According to rev-vdW-DF2, a 2D sheet of rhombohedral BN (4 monolayers) has an electron effective mass of 0.50 m_e.
According to rev-vdW-DF2, SeTeW (C2/m) (remark: doubtful) has an electron effective mass of 0.56 m_e.
According to r²SCAN, BrGe2N (Pmn21) has an electron effective mass of 0.47 m_e.
According to GGA-PBE, H3La4N3 (P2/m) (remark: doubtful) has an electron effective mass of 0.57 m_e.
At the WC level, N2OSi2 (Cmc21) shows an electron effective mass of 0.47 m_e.
According to rev-vdW-DF2, a sheet of Ge2SSe (P21/m) (2 layers) (remark: doubtful) has an electron effective mass of 1.49 m_e.
At the SCAN level, indium gallium aluminum phosphide (In2GaAlP4) (Pm) shows an electron effective mass of 0.16 m_e.
At the r²SCAN+rVV10 level, Ge2SeTe (P21/m) (remark: doubtful: the gap is so narrow that the bands may be inverted) shows an electron effective mass of 0.19 m_e.
At the LDA level, Cl6CsRbScTl (F-43m) shows an electron effective mass of 1.20 m_e.
At the rev-vdW-DF2 level, a 2D sheet of ordered W0.5Mo0.5O3 (Pmc21) (2 monolayers) shows an electron effective mass of 0.51 m_e.
According to GGA-PBE, ordered Cs2Sb1.5As1.5 (Cm) has an electron effective mass of 0.67 m_e.
According to PW91, cesium palladium mercury iodide (Cs2PdHgI6) (I4/mmm) has an electron effective mass of 0.33 m_e.
At the optB88-vdW level, a 2D sheet of platinum sulfide (PtS2) (P-3m1) (2 monolayers) shows an electron effective mass of 0.37 m_e.
At the vdW-DF2 level, a 2D sheet of MoSe3TeW (C2/m) (1L) shows an electron effective mass of 0.51 m_e.
According to r²SCAN, AsBa6N2P (Fm-3m) (remark: doubtful: the gap is so narrow that the bands may be inverted) has an electron effective mass of 0.29 m_e.
According to LDA, BaO6SrTiZr (F-43m) has an electron effective mass of 0.57 m_e.
At the GGA-PBEsol level, yttrium lutetium aluminum oxide (YLuAl2O6) (R32) shows an electron effective mass of 1.45 m_e.
At the GGA-PBEsol level, InN2OP (Cm) shows an electron effective mass of 0.45 m_e.
According to GGA-PBEsol, Cd2HgSSe3Zn (Pm) (remark: doubtful: the gap is so narrow that the bands may be inverted) has an electron effective mass of 0.04 m_e.
According to mBJ, thorium selenide (ThSe3) (P21/m) has an electron effective mass of 0.50 m_e.
At the rev-vdW-DF2 level, ClF12I3 (Cm) (remark: doubtful) shows an electron effective mass of 2.72 m_e.
At the LAK level, Hf2S3Se3Sn (Cm) shows an electron effective mass of 0.52 m_e.
According to r²SCAN+SOC, Cs2PtCl5F (I4mm) has an electron effective mass of 1.11 m_e.
At the LDA (VWN) level, ordered In0.5Ga0.5S (R3m) shows an electron effective mass of 0.14 m_e.
At the r²SCAN level, HfN2SZr (Cm) shows an electron effective mass of 0.60 m_e.
According to GGA-PBE, SSb2Te2 (P21/m) has an electron effective mass of 0.17 m_e.
According to r²SCAN+rVV10, a sheet of WSSe (Imm2) (1 layer) has an electron effective mass of 0.41 m_e.
According to LDA, Bi3Ca8O2Sb (Amm2) has an electron effective mass of 0.18 m_e.
According to GGA-PBE, Mg5Zn3S6SeTe (Cm) has an electron effective mass of 0.20 m_e.
At the GGA-PBE level, Y2TaNbO8 (C222) (remark: doubtful) shows an electron effective mass of 0.50 m_e.
According to r²SCAN+D3(BJ), Al3InAs2Sb2 (Fmm2) has an electron effective mass of 0.14 m_e.
According to LDA, Al3As3In3P2Sb (P31m) has an electron effective mass of 0.04 m_e.